{"formula": "trigonal Nb4W2Mo3", "sg": "No. 164", "xc": "HSE06", "N(E) within ~0.2 eV of E_F [states/eV per atom]": 0.456}
{"formula": "monoclinic RbAgZnSe2", "sg": "No. 12", "case": "Mg on the Zn site (Mg_Zn), 1 in 6", "xc": "DD-PBE0", "calculated largest energy gap near the Fermi level [eV]": 2.840, "calculated HOMO-LUMO energy gap ΔE_HL [eV]": 2.840}